Task: estimate the r²SCAN result for Mn2Rh4AlSi [I41/amd].
Answer: formation energy -0.83 eV per atom